Simulation summary

crystal  space group  system  theory  remark  result
B2 YRh  Pm-3m  -2.25% uniaxial strain along [001], other dimensions held  DFT (r2SCAN)  -  density of states within about 0.2 eV of the Fermi level 0.461 states/eV per atom
SnGe3  P-4m2, No. 115  +1% axial strain in the [110] direction  DFT (PBE)  -  density of states within about 0.2 eV of the Fermi level 0.051 states/eV per atom
K2PbCuBr6  Fm-3m, No. 225  -  DFT (PBEsol)  doubtful  density of states within about 0.2 eV of the Fermi level 0.192 states/eV per atom
AgSbF2Br2  P4mm  -  revPBE+D3(BJ)  -  density of states within about 0.2 eV of the Fermi level 0.101 states/eV per atom
WNbS2Se2  P3m1, No. 156  +3% biaxial strain parallel to (0001)  optB88-vdW  -  density of states within about 0.2 eV of the Fermi level 0.513 states/eV per atom
CoAgAl2  P4mm, No. 99  in the unit cell of CoCuAl2  DFT (PBEsol)  -  density of states within about 0.2 eV of the Fermi level 0.451 states/eV per atom; mean Fermi velocity 4.280 10⁵ m/s; spin polarisation near the Fermi level -13.70 %; largest spin moment on one atom 0.677 μB
FeSbTe4  P2/m, No. 10  strained +5.4% in shear between [010] and [001]  DFT (r2SCAN)  -  density of states within about 0.2 eV of the Fermi level 0.494 states/eV per atom
Co2Ni2GeSi3  Pm  -  DFT (PBEsol)  -  density of states within about 0.2 eV of the Fermi level 0.381 states/eV per atom
C3Si5  Amm2  -  DFT (PBE)  -  density of states within about 0.2 eV of the Fermi level 0.242 states/eV per atom
Fe3Co3Pb2C2  Pmmm, No. 47  +1.5% biaxial strain parallel to (100)  DFT (PBEsol)  -  density of states within about 0.2 eV of the Fermi level 0.942 states/eV per atom; spin polarisation near the Fermi level -18.49 %; largest spin moment on one atom 1.619 μB; energy relative to the unstrained cell 4.040 meV/atom; mean in-plane stress, positive in tension 4.549 GPa
HfTa2C3  I4/mmm  +0.8% uniaxial strain along [100]  DFT (r2SCAN)  -  density of states within about 0.2 eV of the Fermi level 0.272 states/eV per atom
YAg2  P6/mmm  -  WC  -  density of states within about 0.2 eV of the Fermi level 0.705 states/eV per atom; mean Fermi velocity 5.036 10⁵ m/s
InBAsP  Pmm2, No. 25  -  DFT-LDA  doubtful  density of states within about 0.2 eV of the Fermi level 0.093 states/eV per atom
SnSbCl  P3m1, No. 156  -  DFT (PBE)  doubtful  density of states within about 0.2 eV of the Fermi level 0.189 states/eV per atom
NbS2  -  2D form, +3% in-plane uniaxial strain perpendicular to the shortest lattice vector  GFN1-xTB (tight binding)  -  density of states within about 0.2 eV of the Fermi level 1.480 states/eV per atom; energy relative to the unstrained cell 4.193 meV/atom; uniaxial stress, positive in tension 1.369 N/m
InS  Fm-3m, No. 225  -  PBE+D3(BJ)  -  density of states within about 0.2 eV of the Fermi level 0.491 states/eV per atom; mean Fermi velocity 7.783 10⁵ m/s; energy relative to the P-6m2 structure 64.96 meV/atom
cubic ZrN  -  biaxially strained by +4.5% in the (110) plane, cell otherwise fixed  DFT (PBEsol)  -  density of states within about 0.2 eV of the Fermi level 0.353 states/eV per atom; mean Fermi velocity 9.502 10⁵ m/s; energy relative to the unstrained cell 84.62 meV/atom; mean in-plane stress, positive in tension 22.90 GPa
Ta2Nb2C3Si  R3m, No. 160  +1.5% axial strain in the [0001] direction  DFT (r2SCAN)  -  density of states within about 0.2 eV of the Fermi level 0.482 states/eV per atom
AlCu  P4/nmm, No. 129  -  WC  -  density of states within about 0.2 eV of the Fermi level 0.242 states/eV per atom; energy relative to the CsCl type structure 25.43 meV/atom
HfTi2TaSi4  Pmmm, No. 47  at p = 12 GPa  DFT (PBEsol)  -  density of states within about 0.2 eV of the Fermi level 0.503 states/eV per atom
CoNiCuSn  P2_1/m, No. 11  +1.5% axial strain in the [001] direction  vdW-DF-cx  -  density of states within about 0.2 eV of the Fermi level 1.014 states/eV per atom; spin polarisation near the Fermi level -48.92 %; largest spin moment on one atom 1.149 μB
SrSm  R-3m  on the lattice of CaSm  DFT (PBE)  -  density of states within about 0.2 eV of the Fermi level 4.131 states/eV per atom; mean Fermi velocity 0.994 10⁵ m/s; spin polarisation near the Fermi level 76.70 %; largest spin moment on one atom 5.682 μB
ZrSe2  Fm-3m  -  GFN1-xTB (tight binding)  -  density of states within about 0.2 eV of the Fermi level 2.823 states/eV per atom; mean Fermi velocity 0.667 10⁵ m/s; energy relative to the P21/c structure 107.2 meV/atom
MoOS  P4/nmm, No. 129  in the unit cell of ZrOS  PBEsol+U  -  density of states within about 0.2 eV of the Fermi level 0.360 states/eV per atom